Simulation summary

## Pt₂GeSi (space group No. 11)
DFT-r2SCAN results
density of electronic states at ε_F: 0.23 per eV per atom

## SnCoAs (space group No. 14)
DFT-r2SCAN results
density of electronic states at ε_F: 0.45 per eV per atom

## IrCoCuO₆ (space group No. 2)
r2SCAN+U results
density of electronic states at ε_F: 0.45 per eV per atom

## AuPd₂La₂ (space group No. 127)
DFT-r2SCAN results
density of electronic states at ε_F: 0.76 per eV per atom

## Ir₃ZrB₂ (space group No. 191)
DFT-r2SCAN results
density of electronic states at ε_F: 0.35 per eV per atom

## Ir₁₂Ba₂Si₇ (space group No. 174)
DFT-r2SCAN results
density of electronic states at ε_F: 0.42 per eV per atom

## Tl3RhCl7 (space group Cm)
r2SCAN+rVV10 results
density of electronic states at ε_F: 0.65 per eV per atom

## Cu2Si (space group Cmcm)
DFT-r2SCAN results
density of electronic states at ε_F: 0.16 per eV per atom

## Mo₅Nb₆Ti (space group No. 65)
DFT-r2SCAN results
density of electronic states at ε_F: 0.91 per eV per atom

## Y4InSn3 (space group Pmm2)
DFT-r2SCAN results
density of electronic states at ε_F: 0.58 per eV per atom

## ZrSc₂B₆ (space group No. 191)
DFT-r2SCAN results
density of electronic states at ε_F: 0.25 per eV per atom

## ReNb₃Ta₄ (space group No. 123)
DFT-r2SCAN results
density of electronic states at ε_F: 0.98 per eV per atom

## Cu8Zn2Ga (space group C2/m)
DFT-r2SCAN results
density of electronic states at ε_F: 0.27 per eV per atom

## Ag₄Ca₃Si₂ (space group No. 12)
DFT-r2SCAN results
density of electronic states at ε_F: 0.52 per eV per atom

## CoYGe (space group No. 62)
DFT-r2SCAN results
density of electronic states at ε_F: 0.46 per eV per atom

## Sn₂Ru₂SrB (space group No. 123)
DFT-r2SCAN results
density of electronic states at ε_F: 0.33 per eV per atom